Calculated properties

MACE-MPA-0 (machine-learned potential) predicts that orthorhombic tridymite (SiO2) (C2221) (-0.75% biaxial strain in the (001) plane) has an E_strain of 0.357 meV per atom and a mean in-plane stress (negative in compression) of -0.496 GPa.